Computed values

Pb5Se2Te3 (I4/mmm) was studied in HSE06 (remark: doubtful: it includes the strain energy of another functional's geometry), where its formation energy from the elements equals -0.5 eV/atom.
VW (P4/nmm, no. 129) was studied in PET-OMAD-S (machine-learned potential), where its formation energy from the elements equals -0.1 eV/atom.
Within PBEsol+SOC, ScTe (Fm-3m) is found to have a calculated E<sub>gap</sub> of 0.0 eV.
A neutral zirconium self-interstitial (Zr<sub>i</sub>) in vacancy-ordered double perovskite cesium zirconium chloride (36-site supercell, all Δμ = 0 relative to the elemental phases) was studied in LAK (remark: doubtful: it includes the strain energy of another functional's geometry), where its formation energy equals 2.0 eV.